Simulation summary

Ga6AlSb7 [R3m] by DFT-HSE06 → theoretical band gap 0.85 eV
Cs3RbAu2Bi2 [Pm] by DFT-r2SCAN (remark: doubtful) → mean electronic relative permittivity 7.157, long-wavelength refractive index (mean over directions) 2.675
Mg2YSi2 [P4/mmm], +1.6% isotropic strain within the (001) plane by mBEEF → volume 20.5 Å³/atom
La2AgAuIn2Ga4 [C2], +1.6% isotropic strain within the (001) plane by DFT-r2SCAN (remark: without LO-TO splitting) → top optical phonon 213 cm-1
Pt2Se3Te [P3m1], +2% strain along the [1-100] axis, no transverse cell relaxation by optB88-vdW → density of states within about 0.2 eV of the Fermi level 0.299 states/eV per atom, energy relative to the unstrained cell 4.168 meV/atom, uniaxial stress, positive in tension 2.841 GPa
MgCd3S4 [P-43m] by DFT-HSE06 → theoretical band gap 2.66 eV
Zn4Hf3SnO12 [P-1] by DFT-HSE06 (remark: doubtful: it includes the strain energy of another functional's geometry) → energy of mixing from ZnHfO3 and ZnSnO3 in the Pnma structure -0.296 meV/atom
In3Ga2B2As7 [R3m] by PET-OMAD-S (machine-learned potential) → volume 22.3 Å³/atom